Computed values

Q: What does DFT (r2SCAN) give for orthorhombic Fe5Si (Cmmm)?
A: The L* is 78, the CIELAB a* is 2, the CIELAB b* (+ yellow, − blue) is 5 and the chroma in the CIE L*a*b* colour space is 5.